DFT results

Compound & Space group & System & Functional & Remark & N(E) within ~0.4 eV of EF [states/eV per atom] \\
\hline
intermetallic La3Au8In3 & C2/m & neutral In antisite on the La site (18-fold site), 28-atom cell & WC & - & 0.482 \\
CrP (chromium(III) phosphide) & P-6m2 & - & vdW-DF-cx & - & 0.581 \\
ordered Hf0.2Ti0.8C & I4/mmm & neutral Ti monovacancy (site 2 of 2), 50-atom cell & LAK & doubtful: the cell's symmetry or starting geometry may have kept it from a lower structure & 0.201 \\
intermetallic Ti2Pt3Zn2 & R-3m & Ga substituting for Zn, 1 in 8 & r2SCAN+rVV10+SOC & - & 0.526 \\